When the (11-20) surface plane of La$_{2}$SbSe (R-3m) (6.6 Å thick) is calculated with r2SCAN, the E$_{surf}$ is 0.98 J m-2.
When the (11-20) surface of Cd5SSe3Te (R3m) (6.5 Å film) is calculated with PET-MAD-S 1.6 (machine-learned potential), the E$_{surf}$ is 0.37 J m-2.
We ran PET-MAD-S 1.6 (machine-learned potential) on the (001) surface plane of CsAu$_{2}$F$_{7}$ (cesium gold fluoride) (C2/c) (12.6 Å thick) and found that its E$_{surf}$ is 0.15 J m-2.
When the (110) surface of SiN2 (Pa-3) (6.3 Å film) is calculated with HSE06, the E$_{surf}$ is 4.71 J m-2.